Formula; Symmetry; Theory; ΔH_f [eV atom⁻¹]
Ca2Co2Rh3B4; No. 69; r2SCAN; -0.52